* ordered TiSi$_{0.5}$Ge$_{1.5}$ in Cm, fixed Sn$_2$SiGe$_3$ cell: revPBE density of states N(E) averaged over approximately E$_F$ ± 0.2 eV 0.987 states/eV per atom
* NbTi$_3$Si$_4$ in Pmmm, -1.2% (001) biaxial strain: PBE theoretical band gap 0.00 eV